Calculated properties

| compound | space group | functional | interband ε2 averaged over 800–2500 nm |
|---|---|---|---|
| Ga2InSc2 | #127 | r²SCAN | 31 |
| Cu4Zr2YGe4 | #71 | r²SCAN | 23 |
| HfRhIrCu | Pmmm | r²SCAN | 24 |
| InAu6Ag2 | #12 | r²SCAN | 30 |
| Pd2Y3Ge3 | #63 | r²SCAN | 27 |
| dititanium carbide | #164 | r²SCAN | 24 |
| Y4RuRh | I41/amd | r²SCAN | 32 |
| RuFeP | #129 | r²SCAN | 35 |
| PdRe3 | #194 | r²SCAN | 42 |
| Al7CuBa2 | #115 | r²SCAN | 29 |
| Zr5Si3N | #193 | r²SCAN | 26 |
| RhRuNbTa | #119 | r²SCAN | 18 |
| RhRu3Y2Si4 | #115 | r²SCAN | 21 |
| Sn3AlSr2 | #8 | r²SCAN | 34 |
| Ir4CaGe2 | #136 | r²SCAN | 24 |
| Ni9CrTi2 | #123 | r²SCAN | 41 |
| GaZr | #63 | r²SCAN | 23 |
| Zn2PdZr | #216 | r²SCAN | 32 |
| Ti2Co2Ir2ZnIn | P-4m2 | r²SCAN | 24 |
| Pb2Au2Rb | #12 | r²SCAN | 19 |
| BaSr2CaIn4 | R-3m | r²SCAN | 23 |
| NbTi2P | #63 | r²SCAN | 48 |
| ZnRh3La3 | #63 | r²SCAN | 38 |
| Ca2LaCu2Zn2Si4 | Immm | r²SCAN | 24 |
| Sn3Zr5Sb | #193 | r²SCAN | 32 |
| Sc10Si3Sb3 | #189 | r²SCAN | 23 |
| Au4CuGe | #12 | r²SCAN | 39 |
| β-SnLi | - | r²SCAN | 36 |
| NiTa4P | #124 | r²SCAN | 41 |
| GaRhLa | #129 | r²SCAN | 25 |
| Ga5PtY3 | #189 | r²SCAN | 22 |
| RuEuB | #129 | r2SCAN+rVV10 | 16 |